formula, symmetry, system, functional, result
rhombohedral Bi₂GeTe₄, #160, -, r2SCAN+D4, "barrier to sliding 2.42 meV/Å²; barrier to sliding, at the harder gap if there are two 2.42 meV/Å²"
χ-WCo₃, -, -, DFT-r2SCAN, bulk modulus 254 GPa
orthorhombic VIr₂Al₈, #71, (100)-oriented surface, DFT-r2SCAN, work function 4.63 eV
cubic Si₃As₄, #215, -, DFT-HSE06, theoretical least direct gap 1.03 eV; theoretical band gap with spin-orbit coupling 0.92 eV
Ba4GaSbO8, Cmmm, -, DFT-r2SCAN, theoretical band gap 3.37 eV
cubic ScTi₃N, #221, -, DFT-r2SCAN, magnetic moment 0.00 μB per atom
monoclinic Ag₂In₂TeSe₃, #5, -, HSE06+D3, formation energy -0.43 eV per atom
Ti3Ge2, P4/mbm, -, DFT-r2SCAN, shear modulus 91 GPa; Young's modulus 224 GPa
orthorhombic HgZn₄Se₄S, #44, -, DFT-r2SCAN, shear modulus 27 GPa; Young's modulus 70 GPa
monoclinic Ga₂Se₅, #5, -, r2SCAN+rVV10, density 5.03 g/cm³; cohesive energy 3.26 eV/atom
rhombohedral Y₄Ti₃SnO₁₄, #166, -, DFT-r2SCAN, magnetic moment 0.00 μB per atom
orthorhombic Sr₂ZnS₃, #62, -, DFT-r2SCAN, formation energy -1.93 eV per atom